DFT results

β-brass (CuZn) [Pm-3m] / DFT-PBE / formation energy per atom -0.13 eV/atom; vs experimental value: formation enthalpy -23.45 kJ/mol (β′, 298 K)
hexagonal Co1 Mn1 Sn2 [P6/mmm] / MACE-MPA-0 (machine-learned potential) / formation energy per atom -0.08 eV/atom
rhombohedral Al3 As4 Ga4 N3 [R3m] / PET-MAD-S 1.6 (machine-learned potential) / formation energy per atom -0.35 eV/atom
Ga5InSb6 [P3m1] / r²SCAN+D3(BJ) (remark: doubtful: it includes the strain energy of another functional's geometry) / formation energy per atom -0.21 eV/atom
ScSnSe2I [I-4m2] / DFT-PBE / formation energy per atom -0.90 eV/atom
cubic Ca1 Nb1 O6 Pb1 Zr1 [F-43m] / DFT-PBE / formation energy per atom -2.58 eV/atom
AgCuAs2S2 [Pmc21] / PET-OMAD-S (machine-learned potential) / formation energy per atom -0.11 eV/atom
rhombohedral Ga1 In1 O3 [R32] / DFT (LDA) (remark: doubtful: it includes the strain energy of another functional's geometry) / formation energy per atom -1.93 eV/atom